Computed values

compound & space group & case & functional & result \\
\hline
Ca6Ga2O & Fm-3m & - & SevenNet-l3i5 (machine-learned potential) & formation energy -0.84 eV atom⁻¹ \\
rhombohedral In$_{7}$PAs$_{4}$Sb$_{2}$ & R3m, #160 & (10$\bar{1}$0) in-plane biaxial strain of +4.5% & PET-OMat-S (machine-learned potential) & cell volume per atom 32.9 Å³ per atom \\
monoclinic Na$_{2}$YAsO$_{4}$ & P2/m, #10 & - & r²SCAN & photon energy at which the absorption coefficient reaches 10 μm⁻¹ 3.796 eV; R(589 nm) 16.69 %; real part of the complex refractive index at 589 nm 2.381; extinction coefficient at 589 nm 0.002; real part of the complex refractive index at 193 nm 2.301; extinction coefficient at 193 nm 1.290 \\
trigonal PtCu$_{2}$Te$_{6}$ & P$\bar{3}$1m, #162 & - & DFT-LDA & electronic DOS in a window of about ±0.2 eV centered on the Fermi energy 0.484 states/eV per atom \\